Computed values

We ran PET-OMat-S (machine-learned potential) on a chlorine dopant on a sulfur site (Cl_S) (4-fold site) in Sc3S4 (space group P-1) (sublattice concentration 1/16) and found that its energy of substitution is 0.0 eV.
We ran r2SCAN+rVV10 on a thallium dopant on an aluminum site (Tl_Al) in LaGa6Al (space group P4/mmm) (sublattice concentration 1/4) and found that its energy of substitution is 1.1 eV.